{"compound": "pristine tantalum (110) substrate", "system": "surface Ta atom (bonded to H and 10 Ta, and to Si and I of the adsorbate; 0.2 Å above the adsorbate-free surface's top heavy atom) beside reacted SiH2I2 (split into SiH (on Ta), H (on Ta) and 2 × I (on Ta)), adsorption density 0.81 nm⁻²", "method": "RPBE ΔSCF on r²SCAN+rVV10 geometries", "remark": "its lab check passed, but had no case like this; other products may be lower", "BE(Ta 4f7/2) relative to the Fermi edge with single-line experimental calibration [eV]": 22.32, "Ta 4f7/2 core-level shift with respect to the substrate line [eV]": 0.75}
{"compound": "bare cubic TaN(100), distorted", "system": "surface Ta atom (bonded to 5 N, and to In of the adsorbate; 0.7 Å below the adsorbate-free surface's top heavy atom) beside reacted InCl3 (split into Cl2In (on Ta) and Cl (on Ta)), coverage 0.65 per nm²", "method": "PBEsol ΔSCF on r²SCAN+rVV10 geometries", "remark": "its lab check passed, but had no case like this; the thin slab distorts; the surface is metastable, as it has a lower form; the slab is probably too thin, so it may be 0.4 eV off; its calibration, in a metal, may not carry over; other products may be lower", "BE(Ta 4f7/2) relative to the Fermi edge with single-line experimental calibration [eV]": 23.65}